| Formula | Space group | System | Functional | Debye temperature derived from elastic moduli [K] | expt. |
|---|---|---|---|---|---|
| NbTaCN | P3m1 | - | PBEsol | 278.7 | - |
| WN (tungsten mononitride) | P$\bar{6}$m2 | on the lattice of TaN | PBEsol | 455.2 | - |
| Al (aluminum) | Fm$\bar{3}$m | - | PBE | 455.6 | Debye temperature = 398 K (fcc) |
| ordered Ga$_{0.5}$In$_{0.5}$As$_{0.5}$Sb$_{0.5}$ | R3m | - | PBE+D3(BJ) | 221.0 | - |